Calculated properties

With DFT-HSE06, we obtain for a sheet of SnS2 a calculated smallest direct gap of 2.758 eV.
With r2SCAN+rVV10, we obtain for rhombohedral AlB2N3 [R32] a calculated smallest direct gap of 2.684 eV.
With DFT-HSE06, we obtain for corundum-type Mg4Ta2O9 [P-3c1] a calculated smallest direct gap of 5.896 eV.
Calculations on monoclinic Sc2AlIn3N6 [C2/m] with GW (G0W0 from PBEsol) yield a calculated smallest direct gap of 3.105 eV.